Simulation summary

In2Ga3AlAs6 [P-4m2], Cd substituting for Ga (site 2 of 2), 1 in 6 / DFT (PBEsol) / energy of substitution: 0.99 eV
(010) orthorhombic TaNb2Mo3 surface [Cmm2], 11.4 Å film / r2SCAN+SOC / vacuum work function: 4.58 eV
Sc2RuIn [P4/mmm], (110) surface, 4.6 Å film / DFT (r2SCAN) / near-Fermi-level density of states (DOS, window half-width ≈ 0.2 eV): 0.610 states/eV per atom
tetragonal Mg4ZrAg5 [P4/mmm] / hybrid DFT (HSE06) / near-Fermi-level density of states (DOS, window half-width ≈ 0.2 eV): 0.400 states/eV per atom
(110) orthorhombic MgCoAs surface [Pnma], 5.0 Å film / PBEsol+SOC (remark: doubtful: it includes the strain energy of another functional's geometry) / surface energy σ: 1.51 J m⁻²
orthorhombic RbPb2Br5 [Fmmm], In-on-Pb substitution, 1 in 8 / DFT (LDA) / total spin magnetic moment of the cell: 0.997 μ_B / max. atomic spin moment m_s: 0.404 μ_B
Sc2TiN3 [I4/mmm] / hybrid DFT (HSE06) / near-Fermi-level density of states (DOS, window half-width ≈ 0.4 eV): 0.184 states/eV per atom
ferroelectric LiTaO3 [R3c], Ru substituting for Li, 1 in 8 / DFT (PBEsol) / energy of substitution: 5.54 eV